DFT results

Task: estimate the PBEsol result for DyCrB4 [No. 55].
Answer: calculated density 7.50 g/cc

Task: estimate the r2SCAN result for Ba2YCu2CoO7 [No. 47].
Answer: calculated density 6.33 g/cc, E_hull (compound itself excluded from the hull) 29 meV per atom, E_coh per atom 5.27 eV atom⁻¹ and total density of states (TDOS) at EF 0.17 per eV per atom